rev-vdW-DF2 gives niobium(IV) selenide in P63/mmc a cell length a of 3.452 Å and a c lattice constant of 24.93 Å. Measurements on it find a = 3.44, c = 25.24 Å (4H, phase reported at Nb excess x 0.05-0.17).